Computed values

| formula | space group | case | theory | remark | distance from the Li atom to its nearest neighbour, Se (charge +1) [Å] | displacement of the Li atom from the lattice site (charge +1) [Å] | distance from the Li atom to its nearest neighbour, Se (charge -1) [Å] | displacement of the Li atom from the lattice site (charge -1) [Å] |
|---|---|---|---|---|---|---|---|---|
| ordered Mg₀.₂₅Zn₀.₇₅Se | P-43m | Li substitutional on Zn, an ordered alloy | hybrid DFT (HSE06) | this charge state isn't settled | 2.37 | 0.53 | 2.49 | 0.01 |